crystal & space group & system & method & volume [Å³/atom] \\
\hline
MoW3Si2 & Fmm2, no. 42 & +1% uniaxial strain along [100] & CHGNet 0.3.0 (machine-learned potential) & 14.7 \\